Simulation summary

DFT-HSE06 predicts that substitutional silver on the gallium site (Ag$_{\mathrm{Ga}}$) in hexagonal GaN (lowest-energy configuration for each charge state) (remark: not checked against measurements) has a formation energy change ΔE$_{form}$ at the VBM for defect charge -2 and a -1.5% hydrostatic change in cell volume of 182 meV, a formation energy change ΔE$_{form}$ at the VBM for defect charge -2 and a +1.5% hydrostatic change in cell volume of -181 meV, a change in defect formation energy at -2% biaxial strain in the (001) plane for charge state -2, with the Fermi level at the VBM of 206 meV, a change in defect formation energy at +2% biaxial strain in the (001) plane for charge state -2, with the Fermi level at the VBM of -551 meV, a change in defect formation energy at -1% strain under uniaxial stress along [100] for charge state -2, most favorable orientation, Fermi level at the VBM of -37 meV and a change in defect formation energy at +1% strain under uniaxial stress along [100] for charge state -2, most favorable orientation, Fermi level at the VBM of -118 meV. DFT-HSE06 predicts that substitutional chromium on the silicon site (Cr$_{\mathrm{Si}}$) in 4H-SiC (lowest-energy configuration for each charge state) (remark: not checked against measurements) has a formation energy change ΔE$_{form}$ at the VBM for defect charge +1 and a -1.5% hydrostatic change in cell volume of 23 meV, a formation energy change ΔE$_{form}$ at the VBM for defect charge +1 and a +1.5% hydrostatic change in cell volume of -23 meV, a change in defect formation energy at -2% biaxial strain in the (001) plane for charge state +1, with the Fermi level at the VBM of 126 meV and a change in defect formation energy at -1% strain under uniaxial stress along [100] for charge state +1, most favorable orientation, Fermi level at the VBM of 69 meV. DFT-HSE06 gives substitutional copper on the hafnium site (Cu$_{\mathrm{Hf}}$) in monoclinic HfO$_{2}$ (lowest-energy configuration for each charge state) (remark: not checked against measurements) a formation energy change ΔE$_{form}$ at the VBM for defect charge -3 and a -1.5% hydrostatic change in cell volume of 182 meV, a formation energy change ΔE$_{form}$ at the VBM for defect charge -3 and a +1.5% hydrostatic change in cell volume of -160 meV, a change in defect formation energy at -2% biaxial strain in the (001) plane for charge state -3, with the Fermi level at the VBM of 502 meV, a change in defect formation energy at +2% biaxial strain in the (001) plane for charge state -3, with the Fermi level at the VBM of -441 meV, a ΔE$_{f}$ (q = -3, E$_{F}$ = E$_{VBM}$) at -1% strain under uniaxial stress along [100] of 153 meV and a ΔE$_{f}$ (q = -3, E$_{F}$ = E$_{VBM}$) at +1% strain under uniaxial stress along [100] of -162 meV. DFT-HSE06 predicts that an oxygen-site vacancy (V$_{\mathrm{O}}$) in monoclinic ZrO$_{2}$ (lowest-energy configuration for each charge state) (remark: not checked against measurements) has a formation energy change ΔE$_{form}$ at the VBM for defect charge +2 and a -1.5% hydrostatic change in cell volume of 1 meV, a formation energy change ΔE$_{form}$ at the VBM for defect charge +2 and a +1.5% hydrostatic change in cell volume of -30 meV, a change in defect formation energy at -2% biaxial strain in the (001) plane for charge state +2, with the Fermi level at the VBM of -224 meV, a change in defect formation energy at +2% biaxial strain in the (001) plane for charge state +2, with the Fermi level at the VBM of 25 meV, a ΔE$_{f}$ (q = +2, E$_{F}$ = E$_{VBM}$) at -1% strain under uniaxial stress along [100] of -43 meV and a ΔE$_{f}$ (q = +2, E$_{F}$ = E$_{VBM}$) at +1% strain under uniaxial stress along [100] of 36 meV. DFT-HSE06 gives interstitial Cu in diamond cubic Si (space group Fd-3m) (in its lowest form at each charge) a formation energy change ΔE$_{form}$ at the VBM for defect charge +1 and a -1.5% hydrostatic change in cell volume of 60 meV, a formation energy change ΔE$_{form}$ at the VBM for defect charge +1 and a +1.5% hydrostatic change in cell volume of -56 meV, a change in defect formation energy at -2% biaxial strain in the (001) plane for charge state +1, with the Fermi level at the VBM of 193 meV, a change in defect formation energy at +2% biaxial strain in the (001) plane for charge state +1, with the Fermi level at the VBM of 71 meV, a ΔE$_{f}$ (q = +1, E$_{F}$ = E$_{VBM}$) at -1% strain under uniaxial stress along [110] of 96 meV and a ΔE$_{f}$ (q = +1, E$_{F}$ = E$_{VBM}$) at +1% strain under uniaxial stress along [110] of 16 meV. DFT-HSE06 predicts that substitutional germanium on the silicon site (Ge$_{\mathrm{Si}}$) in beta-Si$_{3}$N$_{4}$ (lowest-energy configuration for each charge state) (remark: not checked against measurements) has a formation energy change ΔE$_{form}$ at the VBM for defect charge -2 and a -1.5% hydrostatic change in cell volume of 150 meV, a formation energy change ΔE$_{form}$ at the VBM for defect charge -2 and a +1.5% hydrostatic change in cell volume of -164 meV, a change in defect formation energy at -2% biaxial strain in the (001) plane for charge state -2, with the Fermi level at the VBM of 419 meV, a change in defect formation energy at +2% biaxial strain in the (001) plane for charge state -2, with the Fermi level at the VBM of -549 meV, a change in defect formation energy at -1% strain under uniaxial stress along [100] for charge state -2, most favorable orientation, Fermi level at the VBM of -34 meV and a change in defect formation energy at +1% strain under uniaxial stress along [100] for charge state -2, most favorable orientation, Fermi level at the VBM of -161 meV. DFT-HSE06 predicts that a nitrogen–nitrogen defect pair (N$_{\mathrm{O}}$–N$_{\mathrm{O}}$) in α-Al$_{2}$O$_{3}$ (lowest-energy configuration for each charge state) (remark: not checked against measurements) has a change in defect formation energy at -1.5% volumetric strain under hydrostatic deformation, charge state 0 of 92 meV, a change in defect formation energy at +1.5% volumetric strain under hydrostatic deformation, charge state 0 of -94 meV, a strain-induced shift in formation energy under -2% in-plane biaxial strain on (001), charge state q = 0 of 346 meV, a strain-induced shift in formation energy under +2% in-plane biaxial strain on (001), charge state q = 0 of -339 meV, a formation enthalpy change of the defect in charge state 0 with uniaxial loading along [100] to -1% strain, preferred orientation of 20 meV and a formation enthalpy change of the defect in charge state 0 with uniaxial loading along [100] to +1% strain, preferred orientation of -87 meV. DFT-HSE06 gives Y on Si's site in alpha-quartz SiO2 (space group P3221) (in its lowest form at each charge) (remark: the supercell may bias an open shell's anisotropy; not checked against measurements) a change in defect formation energy at -1.5% volumetric strain under hydrostatic deformation, charge state 0 of 65 meV, a change in defect formation energy at +1.5% volumetric strain under hydrostatic deformation, charge state 0 of -60 meV, a strain-induced shift in formation energy under -2% in-plane biaxial strain on (001), charge state q = 0 of 203 meV, a strain-induced shift in formation energy under +2% in-plane biaxial strain on (001), charge state q = 0 of -174 meV, a formation enthalpy change of the defect in charge state 0 with uniaxial loading along [100] to -1% strain, preferred orientation of -34 meV and a formation enthalpy change of the defect in charge state 0 with uniaxial loading along [100] to +1% strain, preferred orientation of -112 meV. DFT-HSE06 gives substitutional yttrium on the hafnium site (Y$_{\mathrm{Hf}}$) in HfSiO$_{4}$ (space group I4$_{1}$/amd) (lowest-energy configuration for each charge state) (remark: not checked against measurements) a formation energy change ΔE$_{form}$ at the VBM for defect charge -1 and a -1.5% hydrostatic change in cell volume of 197 meV, a formation energy change ΔE$_{form}$ at the VBM for defect charge -1 and a +1.5% hydrostatic change in cell volume of -196 meV, a change in defect formation energy at -2% biaxial strain in the (001) plane for charge state -1, with the Fermi level at the VBM of 366 meV, a change in defect formation energy at +2% biaxial strain in the (001) plane for charge state -1, with the Fermi level at the VBM of -342 meV, a change in defect formation energy at -1% strain under uniaxial stress along [100] for charge state -1, most favorable orientation, Fermi level at the VBM of 84 meV and a change in defect formation energy at +1% strain under uniaxial stress along [100] for charge state -1, most favorable orientation, Fermi level at the VBM of -83 meV. DFT-HSE06 predicts that Sn on In's site next to Zn on Ga's site in InGaZnO4 (space group P2/m) (with its cations ordered, in its lowest form at each charge) (remark: the supercell may bias an open shell's anisotropy; not checked against measurements) has a formation energy change ΔE$_{form}$ at the VBM for defect charge +1 and a -1.5% hydrostatic change in cell volume of 65 meV, a formation energy change ΔE$_{form}$ at the VBM for defect charge +1 and a +1.5% hydrostatic change in cell volume of -68 meV, a change in defect formation energy at -2% biaxial strain in the (001) plane for charge state +1, with the Fermi level at the VBM of -106 meV, a change in defect formation energy at +2% biaxial strain in the (001) plane for charge state +1, with the Fermi level at the VBM of 162 meV, a ΔE$_{f}$ (q = +1, E$_{F}$ = E$_{VBM}$) at -1% strain under uniaxial stress along [100] of -13 meV and a ΔE$_{f}$ (q = +1, E$_{F}$ = E$_{VBM}$) at +1% strain under uniaxial stress along [100] of 13 meV. DFT-HSE06 predicts that interstitial H in rhombohedral LaAlO3 (space group R-3c) (in its lowest form at each charge) (remark: rough, as the host's stress is far from linear; not checked against measurements) has a formation energy change ΔE$_{form}$ at the VBM for defect charge -1 and a -1.5% hydrostatic change in cell volume of 117 meV, a formation energy change ΔE$_{form}$ at the VBM for defect charge -1 and a +1.5% hydrostatic change in cell volume of -116 meV and a change in defect formation energy at -1% strain under uniaxial stress along [100] for charge state -1, most favorable orientation, Fermi level at the VBM of -120 meV. DFT-HSE06 predicts that interstitial O next to interstitial O in cubic Y2O3 (space group Ia-3) (in its lowest form at each charge) (remark: the supercell may bias an open shell's anisotropy; not checked against measurements) has a formation energy change ΔE$_{form}$ at the VBM for defect charge +1 and a -1.5% hydrostatic change in cell volume of 246 meV, a formation energy change ΔE$_{form}$ at the VBM for defect charge +1 and a +1.5% hydrostatic change in cell volume of -241 meV, a change in defect formation energy at -2% biaxial strain in the (001) plane, most favorable orientation, charge state +1, Fermi level at the VBM of 286 meV, a change in defect formation energy at +2% biaxial strain in the (001) plane, most favorable orientation, charge state +1, Fermi level at the VBM of -364 meV, a change in defect formation energy at -1% strain under uniaxial stress along [110] for charge state +1, most favorable orientation, Fermi level at the VBM of 15 meV and a change in defect formation energy at +1% strain under uniaxial stress along [110] for charge state +1, most favorable orientation, Fermi level at the VBM of -137 meV. DFT-PBEsol predicts that Si on Ni's site in B2 NiAl (space group Pm-3m) (remark: not checked against measurements) has a ΔE^f (hydrostatic, ΔV/V$_{0}$ = -1.5%) of 81 meV, a ΔE^f (hydrostatic, ΔV/V$_{0}$ = +1.5%) of -80 meV, a strain-induced change in formation energy, (001) biaxial strain of -2% of 52 meV, a strain-induced change in formation energy, (001) biaxial strain of +2% of -105 meV, a strain-induced shift in formation energy, uniaxial stress along [100], ε = -1% of 7 meV and a strain-induced shift in formation energy, uniaxial stress along [100], ε = +1% of -14 meV. DFT-HSE06 gives Li on In's site in bixbyite In2O3 (space group Ia-3) (in its lowest form at each charge) (remark: not checked against measurements) a change in defect formation energy at -1.5% volumetric strain under hydrostatic deformation, charge state 0 of -53 meV, a change in defect formation energy at +1.5% volumetric strain under hydrostatic deformation, charge state 0 of 38 meV, a ΔE$_{f}$ at -2% biaxial strain in the (001) plane, lowest-energy defect orientation, q = 0 of -292 meV, a ΔE$_{f}$ at +2% biaxial strain in the (001) plane, lowest-energy defect orientation, q = 0 of -92 meV, a formation enthalpy change of the defect in charge state 0 with uniaxial loading along [110] to -1% strain, preferred orientation of -97 meV and a formation enthalpy change of the defect in charge state 0 with uniaxial loading along [110] to +1% strain, preferred orientation of -12 meV. DFT-HSE06 predicts that substitutional beryllium on the aluminum site (Be$_{\mathrm{Al}}$) in 2H-AlN (lowest-energy configuration for each charge state) (remark: not checked against measurements) has a change in defect formation energy at -1.5% volumetric strain under hydrostatic deformation, charge state 0 of -41 meV, a change in defect formation energy at +1.5% volumetric strain under hydrostatic deformation, charge state 0 of 33 meV, a strain-induced shift in formation energy under -2% in-plane biaxial strain on (001), charge state q = 0 of -144 meV, a strain-induced shift in formation energy under +2% in-plane biaxial strain on (001), charge state q = 0 of 121 meV, a formation energy relative to the unstrained crystal at -1% strain under [100] uniaxial stress, defect charge 0 of -24 meV and a formation energy relative to the unstrained crystal at +1% strain under [100] uniaxial stress, defect charge 0 of 23 meV. DFT-HSE06 gives substitutional germanium on the titanium site (Ge$_{\mathrm{Ti}}$) in anatase TiO$_{2}$ (space group I4$_{1}$/amd) (lowest-energy configuration for each charge state) (remark: the supercell may bias an open shell's anisotropy; not checked against measurements) a formation energy change ΔE$_{form}$ at the VBM for defect charge +1 and a -1.5% hydrostatic change in cell volume of -7 meV, a change in defect formation energy at -2% biaxial strain in the (001) plane for charge state +1, with the Fermi level at the VBM of -98 meV and a change in defect formation energy at -1% strain under uniaxial stress along [100] for charge state +1, most favorable orientation, Fermi level at the VBM of -36 meV. DFT-HSE06 predicts that a boron–boron defect pair (B$_{\mathrm{Mg}}$–B$_{\mathrm{Mg}}$) in MgO (space group Fm$\bar{3}$m) (lowest-energy configuration for each charge state) (remark: not checked against measurements) has a change in defect formation energy at -1.5% volumetric strain under hydrostatic deformation, charge state 0 of 43 meV, a change in defect formation energy at +1.5% volumetric strain under hydrostatic deformation, charge state 0 of -49 meV, a ΔE$_{f}$ at -2% biaxial strain in the (001) plane, lowest-energy defect orientation, q = 0 of 24 meV, a ΔE$_{f}$ at +2% biaxial strain in the (001) plane, lowest-energy defect orientation, q = 0 of -153 meV, a formation enthalpy change of the defect in charge state 0 with uniaxial loading along [110] to -1% strain, preferred orientation of -90 meV and a formation enthalpy change of the defect in charge state 0 with uniaxial loading along [110] to +1% strain, preferred orientation of -122 meV. DFT-PBEsol gives substitutional zirconium on the titanium site (Zr$_{\mathrm{Ti}}$) in C54 TiSi$_{2}$ (remark: not checked against measurements) a ΔE^f (hydrostatic, ΔV/V$_{0}$ = -1.5%) of 112 meV, a ΔE^f (hydrostatic, ΔV/V$_{0}$ = +1.5%) of -107 meV, a strain-induced change in formation energy, (001) biaxial strain of -2% of 255 meV, a strain-induced change in formation energy, (001) biaxial strain of +2% of -217 meV, a strain-induced shift in formation energy, uniaxial stress along [100], ε = -1% of 58 meV and a strain-induced shift in formation energy, uniaxial stress along [100], ε = +1% of -55 meV. DFT-PBEsol gives substitutional magnesium on the tantalum site (Mg$_{\mathrm{Ta}}$) in WC-type TaN (remark: not checked against measurements) a ΔE^f (hydrostatic, ΔV/V$_{0}$ = -1.5%) of -16 meV, a ΔE^f (hydrostatic, ΔV/V$_{0}$ = +1.5%) of 4 meV, a strain-induced change in formation energy, (001) biaxial strain of -2% of 60 meV, a strain-induced change in formation energy, (001) biaxial strain of +2% of -144 meV, a strain-induced shift in formation energy, uniaxial stress along [100], ε = -1% of 20 meV and a strain-induced shift in formation energy, uniaxial stress along [100], ε = +1% of -17 meV. DFT-HSE06 gives a nitrogen–nitrogen defect pair (N$_{\mathrm{O}}$–N$_{\mathrm{O}}$) in cassiterite (SnO$_{2}$) (lowest-energy configuration for each charge state) (remark: the supercell may bias an open shell's anisotropy; not checked against measurements) a formation energy change ΔE$_{form}$ at the VBM for defect charge +2 and a -1.5% hydrostatic change in cell volume of 113 meV, a formation energy change ΔE$_{form}$ at the VBM for defect charge +2 and a +1.5% hydrostatic change in cell volume of -122 meV, a change in defect formation energy at -2% biaxial strain in the (001) plane for charge state +2, with the Fermi level at the VBM of -6 meV, a change in defect formation energy at +2% biaxial strain in the (001) plane for charge state +2, with the Fermi level at the VBM of -71 meV, a change in defect formation energy at -1% strain under uniaxial stress along [100] for charge state +2, most favorable orientation, Fermi level at the VBM of -44 meV and a change in defect formation energy at +1% strain under uniaxial stress along [100] for charge state +2, most favorable orientation, Fermi level at the VBM of -51 meV. DFT-HSE06 gives substitutional nitrogen on the oxygen site (N$_{\mathrm{O}}$) in ZrSiO$_{4}$ (space group I4$_{1}$/amd) (lowest-energy configuration for each charge state) (remark: the supercell may bias an open shell's anisotropy; not checked against measurements) a change in defect formation energy at -1.5% volumetric strain under hydrostatic deformation, charge state 0 of 57 meV, a change in defect formation energy at +1.5% volumetric strain under hydrostatic deformation, charge state 0 of -55 meV, a strain-induced shift in formation energy under -2% in-plane biaxial strain on (001), charge state q = 0 of 94 meV, a strain-induced shift in formation energy under +2% in-plane biaxial strain on (001), charge state q = 0 of -72 meV, a formation enthalpy change of the defect in charge state 0 with uniaxial loading along [100] to -1% strain, preferred orientation of -3 meV and a formation enthalpy change of the defect in charge state 0 with uniaxial loading along [100] to +1% strain, preferred orientation of -42 meV.